Sc6Sn2N (space group No. 225); vdW-DF3-opt2; calculated energy band gap: 0.00 eV
HfZr2S6 (space group P-3m1); r2SCAN (remark: doubtful: the cells may differ in a second way, such as a distortion that only some of them made, so their differences needn't come from the stated change); calculated energy band gap: 0.22 eV